Calculated properties

CoAl (R-3m), neutral Al-on-Co antisite, 32-atom cell
functional: DFT-PBEsol
average outward displacement of the defect's nearest neighbors: 0.040 Å
largest displacement of a host atom: 0.114 Å

MgSn2O3 (P21/m), neutral missing O atom (next to 4 Sn), simulation box of 24 atoms
functional: PBE+D3(BJ)
average outward displacement of the defect's nearest neighbors: -0.075 Å
largest displacement of a host atom: 0.293 Å

wurtzite AlN (P63mc), neutral N-on-Al antisite, 36-atom cell
functional: DFT-PBEsol
average outward displacement of the defect's nearest neighbors: 0.031 Å
largest displacement of a host atom: 0.202 Å

AgSnSe2 (R-3m), neutral antisite Se on the Sn sublattice, simulation box of 28 atoms
functional: DFT-PBE
average outward displacement of the defect's nearest neighbors: -0.065 Å
largest displacement of a host atom: 0.147 Å

PbAlS2F (P4/mmm), neutral missing F atom, simulation box of 30 atoms
functional: DFT-PBEsol
average outward displacement of the defect's nearest neighbors: 0.202 Å
largest displacement of a host atom: 0.202 Å

Sc3BiO6 (R3), neutral Sc-on-Bi antisite, 40-atom cell
functional: DFT-PBEsol
average outward displacement of the defect's nearest neighbors: -0.173 Å
largest displacement of a host atom: 0.283 Å

AlGaP2 (P-4m2), neutral antisite P on the Ga sublattice, simulation box of 32 atoms
functional: DFT-PBE
average outward displacement of the defect's nearest neighbors: 0.039 Å
largest displacement of a host atom: 0.039 Å

GaScO3 (Cm), neutral missing O atom (next to 1 Ga and 3 Sc), simulation box of 30 atoms
functional: DFT-PBE
average outward displacement of the defect's nearest neighbors: -0.035 Å
largest displacement of a host atom: 0.247 Å

Pb3ZrTi2O9 (Pmm2), neutral Zr-on-Pb antisite (site 1 of 2), 30-atom cell
functional: DFT (r2SCAN)
average outward displacement of the defect's nearest neighbors: -0.104 Å
largest displacement of a host atom: 0.718 Å

orthorhombic PtSi, neutral antisite Si on the Pt sublattice, simulation box of 32 atoms
functional: DFT-PBE
average outward displacement of the defect's nearest neighbors: 0.019 Å
largest displacement of a host atom: 0.258 Å

WMo3S8 (Pmm2), neutral antisite S on the Mo sublattice (site 2 of 3), simulation box of 24 atoms
functional: PBE+D3(BJ)
average outward displacement of the defect's nearest neighbors: 0.018 Å
largest displacement of a host atom: 0.054 Å

cobalt blue (CoAl2O4), neutral missing Co atom, simulation box of 28 atoms
functional: DFT-PBEsol
average outward displacement of the defect's nearest neighbors: 0.061 Å
largest displacement of a host atom: 0.081 Å

CaPbTi2O6 (P4mm), neutral Pb-on-Ca antisite, 40-atom cell
functional: DFT-PBEsol
average outward displacement of the defect's nearest neighbors: 0.008 Å
largest displacement of a host atom: 0.153 Å

β-Li3N (P63/mmc), neutral Li-on-N antisite, 24-atom cell
functional: DFT-PBEsol
average outward displacement of the defect's nearest neighbors: 0.166 Å
largest displacement of a host atom: 0.180 Å

inverse spinel Mg2TiO4 (Imma), neutral missing O atom (next to 3 Mg and 1 Ti), simulation box of 28 atoms
functional: DFT-PBE
average outward displacement of the defect's nearest neighbors: 0.121 Å
largest displacement of a host atom: 0.185 Å

Sr2HfSnO6 (I4/m), neutral missing O atom (6-fold site), simulation box of 30 atoms
functional: DFT-PBEsol
average outward displacement of the defect's nearest neighbors: -0.103 Å
largest displacement of a host atom: 0.273 Å

tetragonal SrTiO3, neutral missing Sr atom, simulation box of 40 atoms
functional: DFT-PBEsol
average outward displacement of the defect's nearest neighbors: 0.076 Å
largest displacement of a host atom: 0.245 Å

Mg2CdZn3S6 (P3m1), neutral missing S atom (site 2 of 6), simulation box of 36 atoms
functional: DFT (LDA)
average outward displacement of the defect's nearest neighbors: -0.193 Å
largest displacement of a host atom: 0.490 Å

Ni (R-3m), neutral vacancy, 27-atom simulation cell, +1.6% equibiaxial strain parallel to (111)
functional: DFT-PBE
average outward displacement of the defect's nearest neighbors: -0.024 Å
largest displacement of a host atom: 0.028 Å

TaNbC2 (P-6m2), neutral antisite Nb on the Ta sublattice, simulation box of 36 atoms
functional: DFT-PBE
average outward displacement of the defect's nearest neighbors: 0.008 Å
largest displacement of a host atom: 0.008 Å

PtPdGeSi (Pm), neutral Si vacancy (next to 2 Pd and 4 Pt), 32-atom cell
functional: DFT (LDA)
average outward displacement of the defect's nearest neighbors: 0.048 Å
largest displacement of a host atom: 0.157 Å

WMoSe4 (P-6m2), neutral W vacancy, 24-atom cell
functional: rev-vdW-DF2
average outward displacement of the defect's nearest neighbors: -0.023 Å
largest displacement of a host atom: 0.066 Å

PdNi3Si4 (P21/m), neutral missing Ni atom (site 1 of 3), simulation box of 32 atoms
functional: DFT-PBE
average outward displacement of the defect's nearest neighbors: -0.054 Å
largest displacement of a host atom: 0.305 Å

Ga3Al2As5 (R3m), neutral Al vacancy (site 1 of 2), 40-atom cell
functional: DFT-PBEsol
average outward displacement of the defect's nearest neighbors: -0.224 Å
largest displacement of a host atom: 0.340 Å